Simulation summary

LiGaO$_2$(010)/CuZn(110) interface by r²SCAN+rVV10 => interface spacing 1.82 Å
monoclinic Ta$_2$Se$_3$(10$\bar{1}$) deposited on cubic perovskite RbGeI$_3$(110) by r²SCAN+rVV10 => shortest distance across the interface 3.20 Å, interfacial dipole energy 0.23 eV
orthorhombic ScAlO$_3$(100) deposited on quartz-type AlAsO$_4$(01$\bar{1}$2) by r²SCAN+rVV10 => ideal work of separation 1.89 J/m^2, shortest distance across the interface 1.84 Å, interfacial dipole energy -3.17 eV
S in place of Si at the interface of TiN(001) on Si(001), 1.35×10¹⁴ per cm² by r²SCAN (remark: a lone dopant may differ; an idealized interface; this method failed its lab check) => n-type Schottky barrier height 0.58 eV, Φ$_{Bp}$ 0.20 eV
Zr$_3$V/a-SiO$_2$ by r²SCAN with HSE06 band edges (remark: a learned potential made the glass; doubtful) => φ$_{Bp}$ 5.629 eV
4H-structured SiC(10$\bar{1}$0)/Cu$_3$Au(111) interface by r²SCAN+rVV10 => interface spacing 1.69 Å
film of TiO$_2$(112) [I4$_1$/amd] on bixbyite Ho$_2$O$_3$(100) by r²SCAN+rVV10 with HSE06 band edges (remark: 4f levels left out) => valence band offset ΔE$_v$ (positive if lower in Ho$_2$O$_3$) -0.53 eV, conduction band offset ΔE$_c$ (positive if lower in Ho$_2$O$_3$) -2.47 eV
CaSnO3/KTaO3 on KTa0.75Nb0.25O3(001) by a dielectric-dependent hybrid with spin–orbit coupling => valence band offset ΔE$_v$ (positive if lower in KTaO$_3$) -0.608 eV, calculated energy gap of CaSnO$_3$ 4.821 eV, calculated energy gap of KTaO$_3$ 3.772 eV
junction between β-AlGaO$_3$ and β-Al$_{0.5}$In$_{0.25}$Ga$_{1.25}$O$_3$, pseudomorphic on β-AlGaO$_3$(010) by a dielectric-dependent hybrid with spin–orbit coupling => conduction band offset ΔE$_c$ (positive if lower in β-AlGaO$_3$) -0.971 eV, calculated energy gap of β-AlGaO$_3$ 6.405 eV, calculated energy gap of β-Al$_{0.5}$In$_{0.25}$Ga$_{1.25}$O$_3$ 5.250 eV
CrB-type NiB(010) on a cubic PbSe(100) substrate by r²SCAN+rVV10 with HSE06 band edges (remark: this method failed a lab check: a barrier's change between two metals on one substrate) => φ$_{Bp}$ 0.27 eV
polar orthorhombic hafnia-structured ZrO$_2$(210)/Ag(111) interface by r²SCAN+rVV10 with HSE06 band edges => φ$_{Bn}$ 2.15 eV
Sr-terminated SrHfO$_3$(010)/Zr(0001) interface by r²SCAN+rVV10 (remark: this method failed a lab check: a work of adhesion's change between two substrates) => ideal work of separation 1.59 J/m^2, W$_{ad}$ (capped at 2γ_metal) 1.59 J/m^2, equilibrium contact angle 101 °